First-principles data

CuHBS₃O₁₂ in P1̄ by r2SCAN+U → quadrupole coupling size (B) 0.302 MHz, highest NQR line (B) 0.159 MHz
Fe₂Zn₁₁ in I4̄3m by DFT-r2SCAN → formation energy 0.00 eV per atom
tetragonal perovskite cesium lead iodide dibromide in P4/mbm by r2SCAN shifted to the HSE06 gap+SOC → computed onset above band gap 0.09 eV, onset of direct absorption at 10 per μm 2.43 eV, direct absorption at 589 nm 3.7 per μm, efficiency of an ideal solar cell 0.5 μm thick by direct absorption 29.1 %
YSc5Zn6 in Immm by DFT-r2SCAN → mean Bader charge (Y) 1.47 e, mean Bader charge (Sc) 1.45 e, mean Bader charge (Zn) -1.45 e
LaSc2S4 in Cmcm by DFT-r2SCAN → nearest neighbours (Sc–S) 2.55 Å, nearest neighbours (La–S) 2.87 Å
Y6P3TeS2 in C2/m by DFT-r2SCAN → reflectance (450 nm) 25 %, reflectance (550 nm) 18 %, reflectance (633 nm) 9 %, reflectance (650 nm) 9 %
C₂₄H₂₀N₂O₁₂ in P1̄ by r2SCAN+rVV10 → nearest neighbours (H–O) 1.00 Å, nearest neighbours (H–N) 1.04 Å, nearest neighbours (C–H) 1.08 Å, nearest neighbours (C–O) 1.22 Å, nearest neighbours (C–C) 1.39 Å
Ni3SnSb5 in P2/m, 119Sn Mössbauer spectrum by DFT-r2SCAN → isomer shift against CaSnO3 or SnO2 (Sn) 2.24 mm/s, quadrupole splitting (Sn) 0.86 mm/s, field gradient Vzz (Sn) -9.82 ×10²¹ V/m², field gradient's asymmetry (Sn) 0.61
C6H9BrN4O in P-1 by DFT-HSE06 → computed least direct gap 4.38 eV, computed band gap with spin-orbit coupling 4.36 eV
RaCe₂Mn₂O₇ in I4/mmm by r2SCAN+U → resistivity times mean free path along worst axis 162 ×10⁻¹⁶ Ω m², spin polarisation of current 100 %
Pb₃P₄O₁₃ in P1̄ by DFT-r2SCAN → electrons per atom (filled shells, Pb 6s) 1.9, band centre from the valence band top (filled shells, Pb 6s) -4.80 eV, electrons per atom (filled shells, Pb 6p) 0.8, band centre from the valence band top (filled shells, Pb 6p) -3.72 eV, electrons per atom (filled shells, P 3p) 1.1, band centre from the valence band top (filled shells, P 3p) -5.76 eV
Rb2Po5 in C2/m by r2SCAN+rVV10 → states at the Fermi level per eV per atom of its element (Po 6p) 0.082